Calculated properties

Formula; Symmetry; System; Method; Remark; Enthalpy of formation [eV/atom]
Co₂FeNi₂; P4/n; 2 + 2 superlattice; MACE-MPA-0 (machine-learned potential); -; 0.0
BiSbSe₂Te₂; C2/m; 2 + 2 superlattice; r²SCAN; -; -0.2
AgTi₃; Pm3̄n; -; PET-OMAD-S (machine-learned potential); -; 0.0
NiPtSc₃Ti; P4/mmm; 1 + 1 superlattice; AM05; doubtful: it includes the strain energy of another functional's geometry; -0.5